Q: What does CHGNet 0.3.0 (machine-learned potential) give for ZrRu5Si4 (space group P4/mmm) (+3.38% shear strain between [001] and [100])?
A: The energy relative to the unstrained cell is 1.082 meV/atom and the shear stress is 0.843 GPa.

Q: What does DFT-PBEsol give for EuNi2In2 (space group C2/m)?
A: The formation energy is -0.33 eV per atom.

Q: What does LAK give for Bi1 Br6 Cr1 (space group C2, no. 5) (remark: doubtful: it includes the strain energy of another functional's geometry)?
A: The formation energy is -1.11 eV per atom.

Q: What does MS2 give for Nb1 Si4 Ti1 (space group C2/m, no. 12)?
A: The density of states within about 0.4 eV of the Fermi level is 0.395 states/eV per atom.